LDA gives PbMgS₂ (P6₃mc, No. 186) a ΔHf of -1.0 eV/atom.
r2SCAN predicts that Cd₅MgSe₆ (R3, No. 146) has a lattice constant a of 7.479 Å, a unit cell dimension c of 21.12 Å, a mass density of 5.163 g cm⁻³ and a ⟨dNN⟩ of 2.623 Å.
PBEsol predicts that TaMg₂N₃ (Cmc2₁, No. 36) has a ΔHf of -1.1 eV/atom.
BEEF-vdW gives silver aluminum sulfide (P4̄m2, No. 115) (at p = 1.5 GPa) a theoretical direct gap Eg,dir of 1.749 eV. Measurements on AgAlS2 (chalcopyrite, I-42d) at ambient pressure find a band gap of 3.13 eV.